Simulation summary

According to r2SCAN meta-GGA, the (01-12) surface of Zr3O (R-3c) has a γ_surf of 1.98 J/m2.